Computed values

Compound, Space group, System, experiment, Functional, Result
Ir2Ga2Si, Pbcn, -, -, r²SCAN, density 12.30 g/cm³; cohesive energy 5.49 eV/atom; states at Fermi level 0.027 per eV per atom
Tl2TeO4, P42/mbc, -, Tl2TeO4 (phase not stated): density = 6.76 g/cm³ (291 K), r²SCAN, density 7.36 g/cm³; energy above competing phases 57 meV/atom; cohesive energy 3.49 eV/atom
Ir, -, -, "density = 22.4 g/cm³ (fcc, 293 K)", GGA-PBEsol, density 22.72 g/cm³; energy above competing phases 0 meV/atom; states at Fermi level 0.90 per eV per atom
VMo6S8, P1, -, -, r²SCAN, density 5.43 g/cm³; energy above competing phases 23 meV/atom; cohesive energy 4.98 eV/atom; states at Fermi level 0.41 per eV per atom
FeAs2O4, P42/mbc, -, -, r²SCAN+U+rVV10, density 4.47 g/cm³; energy above competing phases 2 meV/atom
CaCe4N6, C2/m, -, -, r²SCAN, density 6.06 g/cm³; energy above competing phases 120 meV/atom; cohesive energy 5.69 eV/atom
RhTa2O6, P42/mnm, -, -, r²SCAN, density 8.78 g/cm³; energy above competing phases 110 meV/atom; cohesive energy 6.73 eV/atom
B25C6N25, Imm2, -, -, r²SCAN, density 2.22 g/cm³; energy above competing phases 37 meV/atom; cohesive energy 6.89 eV/atom
SrBi2O6, P-31m, -, -, r²SCAN+rVV10, density 7.03 g/cm³; energy above competing phases 34 meV/atom; cohesive energy 4.23 eV/atom
Zr3Cd2B4, P-3m1, -, -, r²SCAN+rVV10, density 7.10 g/cm³; energy above competing phases 24 meV/atom; cohesive energy 5.84 eV/atom; states at Fermi level 0.22 per eV per atom
Ga2SbP, I-42d, -, -, r²SCAN+rVV10, density 5.08 g/cm³; energy above competing phases 34 meV/atom; cohesive energy 3.43 eV/atom
Ta4WC4, P4/nmm, -, -, r²SCAN, density 15.07 g/cm³; energy above competing phases 1 meV/atom; cohesive energy 8.42 eV/atom; states at Fermi level 0.44 per eV per atom
Mg7Be16N15, C2/m, -, -, r²SCAN, density 3.02 g/cm³; energy above competing phases 56 meV/atom; cohesive energy 4.95 eV/atom
RbLi3(O2)2, C2/m, -, -, r²SCAN, density 2.26 g/cm³; energy above competing phases 166 meV/atom; cohesive energy 3.42 eV/atom
WTeO6, Pn-3, -, -, r²SCAN+U+rVV10, density 6.87 g/cm³; energy above competing phases 31 meV/atom
ZnReSbO7, P-3, -, -, r²SCAN+rVV10, density 6.00 g/cm³; energy above competing phases 42 meV/atom; cohesive energy 4.91 eV/atom
PdAl2, Im-3m, -, -, r²SCAN, density 5.46 g/cm³; energy above competing phases 139 meV/atom; cohesive energy 4.29 eV/atom; states at Fermi level 0.25 per eV per atom
CaSiN2, I-42d, -, -, r²SCAN, density 3.33 g/cm³; energy above competing phases 17 meV/atom; cohesive energy 5.51 eV/atom
BaSrBiInSeS4, Cmc21, -, -, r²SCAN+rVV10, density 5.21 g/cm³; energy above competing phases 20 meV/atom; cohesive energy 4.17 eV/atom
TiNb12Se25, Pm, -, -, r²SCAN+rVV10, density 5.27 g/cm³; energy above competing phases 50 meV/atom; cohesive energy 5.04 eV/atom; states at Fermi level 0.31 per eV per atom
Ca2IrGe3, P6/mmm, -, -, GGA-PBEsol, density 6.32 g/cm³; energy above competing phases 83 meV/atom; states at Fermi level 0.59 per eV per atom
PrSiC6, P6/mmm, -, -, r²SCAN+D4, density 4.17 g/cm³; states at Fermi level 0.253 per eV per atom
Ac2NiPdIn, Pmc21, -, -, r²SCAN, density 9.37 g/cm³; energy above competing phases 26 meV/atom; cohesive energy 4.23 eV/atom; states at Fermi level 0.65 per eV per atom
ReRu3Si4, R3, without spin polarization, -, r²SCAN, density 9.49 g/cm³; cohesive energy 6.19 eV/atom; states at Fermi level 0.438 per eV per atom